Simulation summary

When the (10-11) surface of TaMoCo6 (space group P-6m2) is calculated with r2SCAN, the γ_surf is 2.85 J/m^2. We ran r2SCAN+rVV10 on SrICl (space group Pnma) and found that its modulus of rigidity (G) is 7 GPa and its Young's modulus (Y) is 19 GPa. When GaScO₃ (space group C2/m) is calculated with r2SCAN, the modulus of rigidity (G) is 71 GPa and the Young's modulus (Y) is 185 GPa. We ran DD-RSH-CAM with spin-orbit coupling on InNaK₂Sb₂ (space group Cmce) and found that its calculated difference between the lowest direct and fundamental band gaps (E_dir − Eg) in DD-RSH-CAM is 0.00 eV. We ran r2SCAN on tetragonal Fe₃B (space group I4̄) and found that its net magnetization is 1.82 Bohr magnetons per atom. We ran r2SCAN on TlCdY (space group P6₃mc) and found that its volume is 25.5 Å^3/atom. When AlTa3O9 (space group C2/c) is calculated with r2SCAN, the mass density is 6.64 g/cm^3, the energy above the convex hull of competing phases is 202 meV/atom and the cohesive energy per atom is 7.02 eV/atom. We ran r2SCAN on Al₆Ge₅ (space group R3̄c) and found that its volume is 20.1 Å^3/atom. When Mn11Ge8 (space group Pnma) is calculated with r2SCAN, the calculated VBM–CBM gap is 0.00 eV. When Ti3NbC (space group C2/m) is calculated with the RPA on the bulk modulus (on r2SCAN's orbitals), the bulk modulus in the random-phase approximation is 151 GPa. We ran HSE06 on SrLiSb (space group Pnma) and found that its calculated direct gap Eg^dir is 1.20 eV, its mass density is 4.38 g/cm^3 and its energy above the convex hull of competing phases is -80 meV/atom. We ran r2SCAN+rVV10 on Pb₃Na₂S₄ (space group C2/m) and found that its net magnetization is 0.00 Bohr magnetons per atom.